Simulation summary

formula, space group, case, functional, vacuum work function [eV]
gamma-MoNi₃ (1 0 0) surface, -, 8.3-Å-thick slab, DFT-LDA, 5.34
Ta₂Nb₂CN₃ (0 1 0) surface, C2/m, 4.5-Å-thick slab, DFT (PBEsol), 4.13